DFT results

When SiC (polytype 3C, space group F-43m, dopant V, Si-site dopant occupancy 3.12%, concentration 1.5×10²¹ cm⁻³) (periodic array of neutral dopants, at the undoped r2SCAN lattice, site symmetry -42m, no spin-orbit coupling) is calculated with r2SCAN (remark: not checked against measurements; another form is close in energy, and other methods may prefer it), the computed mean energy of the majority-spin V d level in the gap (above the valence band edge) is 1.28 eV, the computed bottom of the majority-spin V d level in the gap (above the valence band edge) is 1.19 eV, the computed top of the majority-spin V d level in the gap (above the valence band edge) is 1.35 eV, the filling of the majority-spin V d level in the gap is 100 % and the share on V of the majority-spin V d level in the gap is 82 %.